Crystal  System  Functional  Remark  NQCC C_Q for ¹⁷O [MHz]
low-density a-InGaZnO4 (ρ = 5.24 g/cm³)  O atom (bonded to 1 In and 3 Zn; 3.01 Å from the defect) at an O vacancy holding one H (charge -1; as H on metal; the missing O was bonded to 1 In, 1 Ga and 1 Zn; nearest metals Zn at 1.5 Å, Ga at 1.9 Å, In at 2.2 Å, Zn at 2.7 Å and In at 3.1 Å)  LAK on r2SCAN geometries  such values missed their lab check; a learned potential made the glass; metals trap two of the electrons, and in HSE06 such forms are almost never as stable as charge +1  1.69